Simulation summary

## CrB<sub>2</sub>O<sub>4</sub> (P2<sub>1</sub>/c)
r2SCAN+U results
E<sub>f</sub>: -2.42 eV/atom

## Sr<sub>5</sub>CaSn<sub>3</sub> (Imm2)
GGA-PBE results
E<sub>f</sub>: -0.59 eV/atom

## NaCa<sub>2</sub>Ru<sub>2</sub>Si<sub>2</sub> (I4/mmm)
r²SCAN results
net spin moment: 0.00 μB/atom

## Rb<sub>3</sub>Mo<sub>2</sub>Cl<sub>9</sub> (R3m)
GGA-PBE results
maximum local moment m<sub>max</sub>: 1.92 Bohr magnetons
magnetic polarization J: 0.16 T